Task: estimate the PBEsol result for Sn3HfGe2Si2O16 [C2, no. 5].
Answer: energy of mixing from Sn2GeSiO8 and Hf2GeSiO8 in the I-4 structure -3.822 meV/atom